Calculated properties

[scalar-relativistic Hartree-Fock] isolated neutral He–Na diatomic system, lowest-energy state found, classical scattering from the repulsive branch, as a function of c.m. collision energy (remark: not checked against measurements): σMT(E = 100 eV) = 0.989 Å², σMT(E = 300 eV) = 0.357 Å², σMT(E = 1000 eV) = 0.111 Å², σMT(E = 3000 eV) = 0.0312 Å²
[DD-PBE0] interstitial O₂ in a-InGaZnO₄, next to a cavity, relaxed structure at charge 0: triplet O₂ bound to In through one O at 2.62 Å, second O not metal-bound (remark: a learned potential made the glass; not checked against measurements, and a related check on crystals missed; one site in one model): (0/-) defect level below the bottom of the conduction band = 1.05 eV
[r2SCAN-D4//PBE0-D3(BJ)] the gas-phase reaction AlEt3(AsH3) → AlEt3 + AsH3 (remark: this method missed its lab check): reaction enthalpy for bond cleavage at 298 K = 36.3 kJ mol⁻¹
[DD-PBE0 on HSE06 geometries] zircon-type HfSiO₄, aluminum-on-silicon substitution (Al_Si), charge state 0, total spin 1/2, point group approx. Cs (remark: a lower, rearranged state exists): net unpaired spin on all aluminum atoms combined = -0.01 electrons, net unpaired spin on all hafnium atoms combined = -0.02 electrons, net unpaired spin on all oxygen atoms combined = 1.03 electrons, net unpaired spin on all silicon atoms combined = 0.00 electrons
[r2SCAN-D4//ωB97X-D3(BJ)] TiH₃(SH)(g) dissociating to TiH₃(g) and SH(g) (remark: not checked against measurements): energy required to break the bond at T = 0 K = 3.45 eV
[B2GP-PLYP-D3(BJ)//ωB97X-D3(BJ)] gas-phase electron-impact dissociative ionization IrCl(OH) + e⁻ → Cl⁺ + Ir(OH) + 2e⁻ (remark: not checked against measurements): thermochemical onset at 0 K = 16.84 eV
[RPBE//r2SCAN+rVV10] bare GaAs(001)-β2(2×4), reaction AsH3(g) → AsH2* + H* (dissociative adsorption; AsH2 goes to the Ga atom and H to the As atom) at a threefold atom at the trench's edge and the dimer atom that it bears (bare Ga and bare As), A = 2.55 nm² per surface cell (remark: r2SCAN+rVV10 missed its lab check on barriers): transition-state energy relative to the adsorbed state = 0.96 eV, relative energy of the transition state (zero = separated reactants) = 0.92 eV, backward reaction barrier = 1.21 eV
[DFT (r2SCAN)] Co on the Al site at the Σ3 (111)[11̄0] symmetric tilt grain boundary of CsCl-type NiAl, solute coverage 7.04 atoms/nm²: minimum Co-Ni internuclear distance = 2.33 Å, minimum Co-Al internuclear distance = 2.81 Å, Q_Bader of solute Co = 0.13 e, expansion normal to the boundary relative to the clean boundary = -0.01 Å, magnetic moment at the Co solute site = 1.92 μ_B
[hybrid DFT (HSE06)] Co_i (intralayer) in free-standing monolayer 1T-SnS₂ (remark: the same atoms are lower as another defect; a charge between them is left out, and may be lower; such values missed their lab check): (2+/0) defect level above the top of the valence band = 1.27 eV, (2+/0) defect level below the bottom of the conduction band = 1.25 eV, ε(+2/0) vs. vacuum = -6.17 eV
[DFT (r2SCAN)] MoSi₂ [I4/mmm, no. 139], C11b structure, uniaxial compression along [100], all other stress components relaxed: frequency of the softest non-translational phonon mode in a small supercell under 8% compressive strain (negative values denote imaginary modes) = 4.78 THz, frequency of the softest non-translational phonon mode in a small supercell under 10% compressive strain (negative values denote imaginary modes) = 2.86 THz
[scalar-relativistic ωB97M-V] isolated neutral Cd–W diatomic system, lowest electronic state found, head-on collision, vs. center-of-mass energy (remark: not checked against measurements; lacks spin-orbit coupling, which matters here): distance of closest approach r0 at E = 1 eV = 2.274 Å, distance of closest approach r0 at E = 3 eV = 2.085 Å, distance of closest approach r0 at E = 10 eV = 1.810 Å, distance of closest approach r0 at E = 30 eV = 1.527 Å, distance of closest approach r0 at E = 100 eV = 1.222 Å
[DFT (PBEsol)] B solute at the Σ9(114)[11̄0] STGB in fcc Ir, one solute per 1.25 nm² of boundary area (remark: the same calculation in r2SCAN missed its lab check): minimum segregation energy over all sites, relative to an interstitial site in bulk Ir (negative if bound) = -1.90 eV
[rev-vdW-DF2] reaction Co(EtCp)2* → Co(EtCp)* + (EtCp)* on Si-terminated CoSi2(111) (remark: this method missed its lab check; the saddle is mainly another motion than the bond's breaking): barrier height from the adsorbed reactant to the transition state = 2.12 eV, TS energy vs. gas-phase reactant = 0.28 eV
[RPBE//r2SCAN+rVV10] Si₀.₅Ge₀.₅(100)-(2×1) slab with every dimer atom bonded to a single F, etch step (*Ge)(*Si)SiF2 + HF(g) → (*Si)SiF3 + *GeH (HF breaking the Si-Ge back bond; once the site has reacted with 1 F2), starting bonds around one Si of the site, in Å: r(Si–F) = 1.59 and 1.59, r(Si–Si) = 2.34, r(Si–Ge) = 2.38, lateral cell area 1.22 nm² (remark: not checked against measurements; one random arrangement of the alloy): binding energy of the reactant on the surface before reaction (negative if bound) = -0.08 eV, energy change from the separated reactants to the product = -0.44 eV
[DFT (r2SCAN)] diamond cubic Si [Fd-3m], B on Si's site next to Pt on Si's site, charge +1 (remark: such values missed their lab check; one k-point can split like atoms by about 0.3 eV; the frozen core may make Si's shifts 10 to 20% too large): initial-state chemical shift of the Si 2p binding energy with respect to the defect-free host, averaged over 3 atoms located 2.6 Å from the center of the defect = 0.31 eV, initial-state Si 2p core-level binding energy shift relative to the pristine crystal for an atom 3.0 Å from the defect center = 0.77 eV, initial-state chemical shift of the Si 2p binding energy with respect to the defect-free host, averaged over 2 atoms located 3.1 Å from the center of the defect = 0.71 eV, initial-state chemical shift of the Si 2p binding energy with respect to the defect-free host, averaged over 5 atoms located 3.9 Å from the center of the defect = 0.15 eV, initial-state chemical shift of the Si 2p binding energy with respect to the defect-free host, averaged over 3 atoms located 4.6 Å from the center of the defect = 0.24 eV, initial-state chemical shift of the Si 2p binding energy with respect to the defect-free host, averaged over 3 atoms located 5.1 Å from the center of the defect = 0.31 eV
[r2SCAN on HSE06 geometries] o-HfO₂ [Pca2₁, no. 29], nitrogen-on-oxygen substitution (N_O), charge +2, spin 1/2, on the O site with 3 Hf at a mean 2.10 Å, about C1 symmetry, nucleus: Hf with 7 O at 2.03 to 2.42 Å, 3.22 Å from the atom with the most spin (remark: the electron may be partly the host's own): spin density integrated over the atom's Voronoi cell = 0.008 electrons
[rev-vdW-DF2] BOH adsorbed on W(110): net Bader charge of the adsorbate = -0.44 e, work function shift on adsorption at 1 adsorbate per 1.14 nm² = -0.10 eV, maximum harmonic vibrational wavenumber of the adsorbate = 3670 cm-1
[ωB97X-D3(BJ)] gaseous MoCl4(OEt)⁻, triplet, anion of: tetrachloro(ethoxo)molybdenum: net Hirshfeld charge on the Mo atom = 0.57 e, least positive Hirshfeld partial charge among the chlorine atoms = -0.40 e, maximum Hirshfeld atomic charge q_max(Cl) = -0.28 e, Hirshfeld charge of the OEt ligand = -0.24 e, Hirshfeld ρs(Mo) = 1.64, minimum stockholder (Hirshfeld) spin population at an individual Cl atom = 0.05
[HSE06 ΔSCF on r2SCAN+rVV10 geometries] non-crystalline Al₂O₃ carrying 7.2 fluorine atoms per nm² of surface, C atom (bonded to H and 2 O) of intact adsorbed HCOOH, adsorbate coverage of 0.90 per nm² (remark: its lab check passed, but had no case like this; one small patch, and a learned potential made the glass; the surface is metastable, as it has a lower form; less sure, as electrons probably drifted into a level that the hole pulls down): BE(C 1s) relative to E_vac of the surface prior to adsorption (single-line experimental calibration) = 297.05 eV
[r2SCAN with spin–orbit coupling] SrAl₂H₂ [P3̄m1, no. 164], r2SCAN-optimized geometry: product of bulk resistivity and electron mean free path for current along a, with constant mean free path = 123 ×10⁻¹⁶ Ω m², product of bulk resistivity and electron mean free path for current along c, with constant mean free path = 166 ×10⁻¹⁶ Ω m², resistivity times electron mean free path (same λ for all states, from the directional mean of the conductivity) = 135 ×10⁻¹⁶ Ω m²
[r2SCAN+rVV10 on rev-vdW-DF2 geometries] clean Cu(111), ordered monolayer of the thiol C8H18S (R-SH → RS* + ½ H2, R = octyl), 5.21 × 10¹⁴ molecules/cm², 2 per cell (remark: this kind of calculation missed its lab check; without the metal adatoms that real thiolates bind; such changes were mostly too negative): coating-induced work function change = -1.45 eV
[r2SCAN-D4//PBE0-D3(BJ)] gas-phase reaction Ga(OtBu)3 → Ga(OH)(OtBu)2 + Me2C=CH2 (remark: not checked against measurements): enthalpy of reaction at 298 K = 65.9 kJ mol⁻¹
[rev-vdW-DF2//r2SCAN+rVV10] hydroxylated α-cristobalite SiO₂(101) surface with a single-silanol density of 4.9 OH/nm², etch step (*O)2(*S)SiF + HF(g) + H2O(g) → (*O)(*S)SiF2 + *OH + H2O(g) (HF breaking the Si-O back bond, with H2O as the proton's relay; S in place of one of the site's O neighbours), surface area of 1.63 nm² per cell (remark: not checked against measurements): co-adsorption energy of both molecules before reaction (negative if bound) = -1.19 eV, reaction energy at infinite separation of both reactants and products = 0.14 eV, energy of reaction at the most favorable site found, from isolated reactants to desorbed products = -0.26 eV, reaction energy to the adsorbed products, referenced to the separated reactants, excluding desorption = -0.22 eV
[PBE0-D3(BJ)//ωB97X-D3(BJ)] protolytic elimination of HBr from TaBr₅ + N₂H₄ to form Ta(NH₂NH)Br₄ in the gas phase (remark: the same calculation in ωB97M-V missed its lab check on activation energies): singlet TS enthalpy at 298 K with respect to the isolated reactants (step 2 of 2) = -53.1 kJ mol⁻¹